r2SCAN predicts that SrGeSeO6 [P-31c, #163] has an electric field gradient (EFG) V_zz at strontium nuclei of -7.99 ×10²¹ V/m², a Sr-site field-gradient asymmetry parameter of 0.00, a Sr NQCC (absolute value) of 58.9 MHz, a maximum strontium nuclear quadrupole resonance (NQR) frequency of 9.82 MHz, an electric field gradient (EFG) V_zz at germanium nuclei of 1.78 ×10²¹ V/m² and a Ge-site field-gradient asymmetry parameter of 0.00.
r2SCAN gives the rhodium boride Rh2B [Pnma, #62] an average Bader charge of Rh of -0.11 e and an average Bader charge of B of 0.22 e.
r²SCAN+rVV10 shifted to the HSE06 gap predicts that Pt2Se3S [P-3m1, #164] has a refractive index in the long-wavelength limit of 4.47, an optical dielectric constant of 20.0, an index of refraction at 589 nm of 4.55, a Δn(λ → ∞) of 0.410, a 589 nm birefringence of 2.059 and a direct absorption onset at α = 1 μm⁻¹ of 0.93 eV.
r2SCAN predicts that the barium palladium arsenide Ba3Pd4As4 [Pmmm, #47] has an average interband dielectric loss factor ε″ over the 800–2500 nm band of 14.
r2SCAN gives the bismuth scandium tantalum oxide BiScTaO6 [P42nm, #102] an E_form of -2.60 eV/atom.
r²SCAN+rVV10 gives Sr6BiSb2P [P21/c, #14] a calculated lowest direct bandgap of 1.05 eV and a calculated SOC-corrected band gap of 0.84 eV.
r2SCAN predicts that Cs4Pa3Si4O17 [C2/m, #12] has a Pa 6d projected DOS at the Fermi level (states/eV per Pa atom) of 0.003, a Pa 5f projected DOS at the Fermi level (states/eV per Pa atom) of 3.69, a Si 3p projected DOS at the Fermi level (states/eV per Si atom) of 0.001 and an O 2p projected DOS at the Fermi level (states/eV per O atom) of 0.001.
r2SCAN predicts that the calcium gold phosphide CaAu2P [Cm, #8] has an Im ε_inter at ħω = 0.5 eV of 13, an Im ε_inter at ħω = 0.75 eV of 7.9, an Im ε_inter at ħω = 1 eV of 4.7, an Im ε_inter at ħω = 1.25 eV of 3.8, an Im ε_inter at ħω = 1.5 eV of 3.8 and an Im ε_inter at ħω = 2 eV of 3.7.
r2SCAN predicts that the Ba-Ag-Ga compound BaAg3Ga [Fmm2, #42] has a n(Ba 5p) per atom summed over filled states of 6.0, a centroid of the occupied Ba 5p PDOS (E_F = 0) of -13.93 eV, a n(Ag 4d) per atom summed over filled states of 9.8, a centroid of the occupied Ag 4d PDOS (E_F = 0) of -4.97 eV, a n(Ga 4s) per atom summed over filled states of 1.5 and a centroid of the occupied Ga 4s PDOS (E_F = 0) of -6.38 eV.
r2SCAN predicts that the Sc-Bi compound Sc5Bi3 [P63/mcm, #193] has a bulk elastic modulus of 71 GPa.
r2SCAN predicts that the magnesium tantalum nitride MgTaN2 [I41/amd, #141] has a single-crystal elastic constant C11 of 604 GPa, a single-crystal elastic constant C12 of 147 GPa, a single-crystal elastic constant C13 of 108 GPa, a single-crystal elastic constant C33 of 464 GPa, a single-crystal elastic constant C44 of 162 GPa and a single-crystal elastic constant C66 of 213 GPa.
r2SCAN gives Cu4(PO4)3 [C2/c] a n(Cu 3d) per atom summed over filled states of 9.1, a centroid of the occupied Cu 3d PDOS (E_F = 0) of -2.80 eV, a n(P 3p) per atom summed over filled states of 1.0, a centroid of the occupied P 3p PDOS (E_F = 0) of -6.12 eV, a n(O 2p) per atom summed over filled states of 5.1 and a centroid of the occupied O 2p PDOS (E_F = 0) of -4.05 eV.
r2SCAN gives the Ti-Fe-Ir-In compound TiFeIrIn [F-43m, #216] a magnitude of the Fe spin magnetic moment with spin-orbit coupling of 2.56 μB.
r2SCAN predicts that the nickel platinum antimonide NiPtSb [P21/m, #11] has a ratio of absorption cross-section to particle volume for a small sphere suspended in water at wavelengths of 400 to 700 nm of 15 μm²/μm³ and a ratio of absorption cross-section to particle volume for a small sphere suspended in water at wavelengths of 700 to 1350 nm of 5.9 μm²/μm³.
HSE06 gives the rubidium uranium plutonium sulfide Rb2UPu2S6 [C2/m, #12] a calculated lowest direct bandgap of 2.40 eV.
r2SCAN gives Sc4SiPTe2 [P2/m, #10] a density of states at the Fermi energy including spin-orbit interaction of 0.33 per eV per atom.
r²SCAN+rVV10 gives the rubidium chloride RbCl8 [C2/m, #12] a distance between nearest chlorine atoms of 2.04 angstrom and a NN Rb–Cl separation of 3.21 angstrom.
r²SCAN+rVV10 predicts that HI [C2/c, #15] has a valence-band hole effective mass at an angle of 2° to the reciprocal axis c* of 0.52 m0, a b-axis hole mass m_h,b of 2.5 m0 and a hole band mass in a direction inclined at 2° to [100] of 2.6 m0.
r2SCAN gives the Zr-Rh-Ga compound ZrRh3Ga2 [P-3m1, #164] a n(Zr 4d) per atom summed over filled states of 2.9, a centroid of the occupied Zr 4d PDOS (E_F = 0) of -3.64 eV, a n(Rh 4d) per atom summed over filled states of 8.4, a centroid of the occupied Rh 4d PDOS (E_F = 0) of -3.27 eV, a n(Ga 4s) per atom summed over filled states of 1.1 and a centroid of the occupied Ga 4s PDOS (E_F = 0) of -7.91 eV.
r2SCAN gives the barium rhodium gallium phosphide BaRh2GaP [I4mm, #107] (remark: metallic, and in good metals electrons carry most of the heat) a Pugh's ratio B/G of 1.63, a speed of sound (longitudinal) of 4.33 km/s, a v_t of 2.52 km/s, an average sound speed v_avg of 2.79 km/s, a Debye temperature (Θ_D) of 303 K and a minimum lattice thermal conductivity of 0.69 W/m-K.
r²SCAN+SOC gives the sodium barium nickel hydride Na2BaNiH8 [P-3m1, #164] an energy separation of the spin-split valence bands of 0.00 meV, a k-linear spin-splitting coefficient of the valence band of 0.00 eV Å, a spin splitting Δ_CB of 0.00 meV and a spin-splitting strength α in the conduction band of 0.00 eV Å.
r2SCAN gives the V-Ni-Cu compound V4Ni15Cu [P4/mmm, #123] a n(V 3d) per atom summed over filled states of 3.9, a centroid of the occupied V 3d PDOS (E_F = 0) of -2.91 eV, a n(Ni 3d) per atom summed over filled states of 8.8, a centroid of the occupied Ni 3d PDOS (E_F = 0) of -2.38 eV, a n(Cu 3d) per atom summed over filled states of 9.8 and a centroid of the occupied Cu 3d PDOS (E_F = 0) of -2.79 eV.
HSE06 gives Na4NiTeO6 [P-1, #2] a calculated E_gap of 3.86 eV.
r²SCAN+U predicts that PbIn2NpCl8 [P2/m] has a n(Pb 6s) per atom summed over filled states of 2.0, a Pb 6s-band center vs. VBM (occupied states) of -7.04 eV, a n(Pb 6p) per atom summed over filled states of 1.2, a n(In 5s) per atom summed over filled states of 1.9, an In 5s-band center vs. VBM (occupied states) of -1.90 eV and a n(In 5p) per atom summed over filled states of 0.7.
r²SCAN+rVV10 gives Cs5HI4 [I4, #79] a formation energy relative to the convex hull of 63 meV atom⁻¹, a cohesion energy of 2.64 eV/atom, a density ρ of 3.75 g cm⁻³ and a formation energy per atom including spin-orbit coupling of -1.429 eV/atom.
r2SCAN gives the V-Co-Ir compound V4CoIr4 [I4/mmm, #139] a NN V–Co separation of 2.59 angstrom and a NN V–Ir separation of 2.59 angstrom.
r2SCAN gives the silver fluoride Ag5F8 [C2/m, #12] an Ag 4d projected DOS at the Fermi level (states/eV per Ag atom) of 0.35 and a F 2p projected DOS at the Fermi level (states/eV per F atom) of 0.14.
r2SCAN gives the Ca-Ir-Ga-Al compound Ca2Ir2GaAl [Ibam, #72] a reflectance at a wavelength of 450 nm of 58 %, a reflectance at a wavelength of 550 nm of 57 %, a reflectance at a wavelength of 633 nm of 60 % and a reflectance at a wavelength of 650 nm of 60 %.
r²SCAN+rVV10 gives SrPdSnSb [Cmcm] a Drude plasma frequency of 4.04 eV, an RMS Fermi velocity of 5.87 ×10⁵ m/s, a ρ_0λ product of 19.7 ×10⁻¹⁶ Ω m², a plasma frequency along the direction where it is lowest of 2.73 eV, a largest principal plasma frequency of 4.60 eV and a ρ × λ (best axis) of 15.3 ×10⁻¹⁶ Ω m².
r2SCAN predicts that CaGe(SO4)3 [R3c, #161] has an E_form of -1.74 eV/atom.
r2SCAN predicts that the Mn-Ga compound MnGa6 [P21/m, #11] has a Mn 3d projected DOS at the Fermi level (states/eV per Mn atom) of 0.78, a Ga 4s projected DOS at the Fermi level (states/eV per Ga atom) of 0.052 and a Ga 4p projected DOS at the Fermi level (states/eV per Ga atom) of 0.25.
r²SCAN+rVV10 gives C7H7N3OS [P-1] a formation energy relative to the convex hull of 211 meV atom⁻¹, a cohesion energy of 4.89 eV/atom and a density ρ of 1.58 g cm⁻³.